Calculated properties

At the r2SCAN+rVV10 level, the (101̄0) surface of WZ AlAs shows an electron affinity Eea calculated with a semilocal XC functional of 3.48 eV and an E_vac − E_VBM (semilocal DFT) of 5.57 eV. In experiments on AlAs (F-43m), the ionisation energy is 6 eV. In experiments on AlAs (zincblende, F-43m), the electron affinity is 3.51 eV (298 K).